DFT results

We ran vdW-DF2 on Mg4SnTe2Se3 in Cm (remark: doubtful: it includes the strain energy of another functional's geometry) and found that its E_f is -1.02 eV atom⁻¹.
When tetragonal MoRh6Ga in No. 123 is calculated with PBEsol, the E_f is -0.33 eV atom⁻¹.
We ran LAK on tetragonal TiCo2Pt in No. 123 (remark: doubtful: it includes the strain energy of another functional's geometry) and found that its E_f is -0.27 eV atom⁻¹.
We ran HSE06 on orthorhombic Rh5Si2Ge in No. 55 and found that its E_f is -0.85 eV atom⁻¹.
When InAu3Sn3 in R-3 is calculated with r²SCAN+SOC (remark: doubtful: it includes the strain energy of another functional's geometry), the E_f is -0.06 eV atom⁻¹.
When cubic Fe13Ge3 in No. 221 is calculated with SCAN+rVV10 (remark: doubtful: it includes the strain energy of another functional's geometry), the E_f is -0.13 eV atom⁻¹.
When monoclinic Na3Li2RuO4 in No. 5 is calculated with SCAN+rVV10 (remark: doubtful: it includes the strain energy of another functional's geometry), the E_f is -1.60 eV atom⁻¹.
When cubic ordered KI0.25Cl0.75 in No. 221 is calculated with MS2 (remark: doubtful: it includes the strain energy of another functional's geometry), the E_f is -1.95 eV atom⁻¹.
We ran r2SCAN on tetragonal Fe10B4GaGe in No. 97 and found that its E_f is -0.16 eV atom⁻¹.
When orthorhombic La4Y4SnGe3O2 in No. 38 is calculated with SevenNet-0 (machine-learned potential), the E_f is -1.48 eV atom⁻¹.
When orthorhombic lanthanum indium oxide (LaInO3) in No. 74 is calculated with r2SCAN, the E_f is -2.82 eV atom⁻¹.
We ran r2SCAN on orthorhombic ZnHg2Te3 in No. 36 and found that its E_f is -0.31 eV atom⁻¹.
We ran PET-OMAD-S (machine-learned potential) on rhombohedral In8GaSn6 in No. 148 and found that its E_f is 0.03 eV atom⁻¹.
When orthorhombic VFe3Mn2Ge2N2 in No. 42 is calculated with SevenNet-0 (machine-learned potential), the E_f is -0.33 eV atom⁻¹.
When hexagonal Sr3RhIn3Sn2 in No. 189 is calculated with HSE06 (remark: doubtful: it includes the strain energy of another functional's geometry), the E_f is -0.57 eV atom⁻¹.
When triclinic Al5Ga3Ge4O20 in No. 1 is calculated with LDA (remark: doubtful: it includes the strain energy of another functional's geometry), the E_f is -2.52 eV atom⁻¹.
We ran TM on a sheet of PtNb2S6 in C2/m (1 layer) (remark: doubtful: it includes the strain energy of another functional's geometry) and found that its E_f is -0.90 eV atom⁻¹.
When rhombohedral Ga7P3As4 in No. 160 is calculated with PET-MAD-S 1.6 (machine-learned potential), the E_f is -0.47 eV atom⁻¹.
We ran SevenNet-l3i5 (machine-learned potential) on hexagonal Zr3NiCu2Al3 in No. 189 and found that its E_f is -0.52 eV atom⁻¹.
We ran PBEsol on monoclinic Mo3PtSe2S2Te4 in No. 8 and found that its E_f is -0.45 eV atom⁻¹.
When rhombohedral Rh4P4Se3S in No. 146 is calculated with r2SCAN, the E_f is -0.76 eV atom⁻¹.
When rhombohedral Zr2Nb2Ru in No. 160 is calculated with r2SCAN, the E_f is -0.16 eV atom⁻¹.
We ran PBEsol on tetragonal MnAu2Ag in No. 119 and found that its E_f is 0.00 eV atom⁻¹.
When NbRu2NiAl2 in Amm2 is calculated with HSE06 (remark: doubtful: it includes the strain energy of another functional's geometry), the E_f is -0.70 eV atom⁻¹.